| formula | case | functional | remark | result |
|---|---|---|---|---|
| adsorbed SiF₃ on the mixed Ru/Si-terminated (110) surface of CsCl-type RuSi with a precoverage of 14.4 Si atoms per nm² | simulation cell of 0.97 nm² in the surface plane | rev-vdW-DF2 | - | shortest bond from adsorbate Si to surface Si 2.34 Å; F-Si bond length within the adsorbate 1.60 Å |
| bare Ta(110) surface | Mo atom (bonded to 6 C, and to 2 Ta of the surface) of intact adsorbed Mo(CO)6, surface concentration Γ = 0.81 nm⁻² | r2SCAN ΔSCF on r2SCAN+rVV10 geometries | its lab check passed, but had no case like this; its calibration, in a metal, may not carry over; less sure for a transition metal in a compound | core-level Mo 3d5/2 binding energy (from the Fermi level, calibrated to one measured line) 228.11 eV |
| Ag_1 on Mo(100) | - | DFT (PBEsol) | the same calculation in r2SCAN+rVV10 missed its lab check on metal adatoms | adsorption energy from the free atom (negative if bound) -3.277 eV |
| magnesium- and tin-codoped wurtzite GaN, with 4.17% and 4.17% of cation sites occupied, respectively | fully relaxed, one Ga₄₄Mg₂Sn₂N₄₈ SQS, lowest unconstrained polarization switching pathway found for 48 f.u. | r2SCAN+rVV10 | not checked against measurements | switching barrier 113.6 meV per formula unit |